Sn2Nb2Te5SSe2 (Cm) was studied in HSE06+D3(BJ) (remark: doubtful: it includes the strain energy of another functional's geometry), where its energy of mixing from NbSnS3Se and NbSnTe3Se in the Pm structure equals 11.56 meV/atom.
SnNbTe2SSe (Pm) was studied in HSE03 (remark: doubtful: it includes the strain energy of another functional's geometry), where its energy of mixing from NbSnS3Se and NbSnTe3Se in the Pm structure equals 4.648 meV/atom.
Sn2Nb2Te3S3Se2 (Cm) was studied in HSE06 (remark: doubtful: it includes the strain energy of another functional's geometry), where its energy of mixing from NbSnS3Se and NbSnTe3Se in the Pm structure equals 15.81 meV/atom.